Calculated properties

| compound | system | method | remark | EB(C 1s) (adsorbate-free surface E_vac = 0, calibrated to one experimental line) [eV] |
|---|---|---|---|---|
| bare amorphous InGaZnO4 | C atom (bonded to 2 C and 2 Co) of intact adsorbed dicobalt hexacarbonyl tert-butylacetylene, coverage 0.86 per nm² | r2SCAN ΔSCF on r2SCAN+rVV10 geometries | its lab check passed, but had no case like this; one small patch, and a learned potential made the glass | 290.25 |